Calculated properties

a-InGaZnO4 (cooling rate 270 K/ps), O atom (of a hydroxyl; neighbours Zn at 2.01 Å (which has 4 O), Zn at 2.06 Å (4 O), In at 2.34 Å (6 O); H at 0.968 Å; 0.97 Å from the defect) at interstitial H (charge -1; as a hydroxyl; nearest metals Zn at 2.6 Å, Zn at 2.7 Å, Zn at 2.8 Å, In at 2.9 Å and In at 3.3 Å) by r²SCAN (remark: not checked against measurements; a learned potential made the glass; metals trap two of the electrons, and in HSE06 such forms are almost never as stable as charge +1; includes a lasting rearrangement of the glass; without the cell's charged background, about 0.2 eV higher per unit of positive charge; with the core hole its sign may differ) -> initial-state contribution to the O 1s binding energy shift from the average over O atoms in the defect-free film 0.75 eV, ΔEB(O 1s, initial state) with respect to the same site in the defect-free cell 0.80 eV